DFT results

## (10-10) Ti5Co7 surface (P-3m1, no. 164), 12.4 Å thick
DFT (r2SCAN) results
remark: doubtful
vacuum work function: 4.09 eV

## (1 1 0) ordered Hf0.5Zr2.5In2 surface (P4/mmm, no. 123), 6.6 Å thick
r²SCAN+SOC results
vacuum work function: 3.88 eV

## (1 1 0) Pt3AuZn2 surface (P4/mmm, no. 123), 6.0 Å thick
DFT (PBEsol) results
vacuum work function: 5.25 eV

## NiIn2 (Fddd), (010) surface, 11.7 Å film
r²SCAN+rVV10 results
vacuum work function: 4.14 eV

## LaPtAuAl2, (100) slab, approximately 9 Å thick, indexed in the unit cell of the ordered structure
WC results
vacuum work function: 3.95 eV

## (1 1 0) Li2CdGe surface (Fm-3m, no. 225), 9.0 Å thick
DFT (LDA) results
vacuum work function: 3.68 eV

## (1 1 0) Ir3Ni surface (Pmmm, no. 47), 8.7 Å thick
HSEsol results
vacuum work function: 5.56 eV

## TiMoC2 (R-3m), (10-10) surface, 5.3 Å film
DFT (PBEsol) results
vacuum work function: 4.21 eV

## In3GaTe4 (R-3m), (11-20) surface, 10.7 Å film
hybrid DFT (HSE06) results
vacuum work function: 4.40 eV

## (1 1 0) La2CrGa6 surface (Fm-3m, no. 225), 6.3 Å thick
hybrid DFT (HSE06) results
remark: not the ground state
vacuum work function: 3.88 eV

## (10-10) Ti3Co2Cu3 surface (P-62m, no. 189), 16.8 Å thick
DFT (r2SCAN) results
vacuum work function: 3.94 eV

## (1 0 0) Co2AgCu surface (I4/mmm, no. 139), 8.9 Å thick
HISS results
vacuum work function: 4.07 eV

## (11-20) Mo2Ru3Ni surface (P-6m2, no. 187), 5.4 Å thick
DFT (PBEsol) results
vacuum work function: 4.38 eV

## (1 0 0) IrRh2Zn surface (I-4m2, no. 119), 7.6 Å thick
TM results
vacuum work function: 4.98 eV

## (1 0 0) WMo2Al8 surface (C2/m, no. 12), 13.5 Å thick
DFT (PBEsol) results
vacuum work function: 4.13 eV

## TaNiAl2, (110) film, about 8 Å thick (on the ordered crystal's own axes), with Ga for the outermost Al
optB88-vdW results
vacuum work function: 4.55 eV

## ThZn4 (I4/mmm), (100) surface, 4.2 Å film
hybrid DFT (HSE06) results
vacuum work function: 4.13 eV

## (10-10) GdNiAl surface (P-62m, no. 189), 17.7 Å thick
DFT (PBEsol) results
vacuum work function: 2.99 eV

## WMo2Ge6 (Fmmm), (100) surface, 4.7 Å film
DFT (PBEsol) results
vacuum work function: 4.55 eV

## (1 1 0) RuIr2Co surface (P4/mmm, no. 123), 3.8 Å thick
DFT (PBEsol) results
vacuum work function: 5.38 eV

## (1 0 0) GdFe2B2 surface (I4/mmm, no. 139), 7.2 Å thick
vdW-DF-cx+U results
vacuum work function: 4.34 eV

## CaPd4In2, (100) slab, thickness t ≈ 8 Å (ordered-cell indices), Ga substitution at the outermost In sites
DFT (PBEsol) results
vacuum work function: 4.44 eV

## Mg3PdIn (C2/m), (100) surface, 10.2 Å film
SCAN+rVV10 results
vacuum work function: 3.63 eV

## (1 0 1) BaMn2Bi2 surface (I4/mmm, no. 139), 4.3 Å thick
HSEsol results
remark: not the ground state; doubtful
vacuum work function: 3.58 eV